Computed values

We ran r²SCAN, against HSE06's band edges on a zinc-for-gallium substitution (Zn(Ga)) in calcium gallium oxide (Ca2Ga2O5) [Ima2] and found that its defect's acceptor level, above the valence-band top is 1.17 eV and its defect's deepest level, from the nearer band edge is 1.17 eV.
We ran r²SCAN+U+rVV10 (on a learned potential's structures, which DFT didn't relax again where its forces were small, with any size correction from that potential's own relaxations) on Ca2MoO4 [Pbca] (remark: here with no correction for the supercell's size) and found that its migration barrier for O by vacancies along the easiest path is 0.70 eV.